Simulation summary

Calculations on monoclinic Zn2Si2P3Sb (C2, No. 5) with r2SCAN+rVV10 yield a volume of 20.6 Å³ per atom.

With GGA-PBEsol, we obtain for cubic Ru6Nb2B (Fm-3m, No. 225) a formation energy of -0.29 eV per atom.

Calculations on IrAuSn4 (P4/mmm) with HSE yield a density of states within about 0.2 eV of the Fermi level of 0.300 states/eV per atom.

With PET-OMat-S (machine-learned potential), we obtain for Ta5W (Cmmm) a formation energy of -0.03 eV per atom.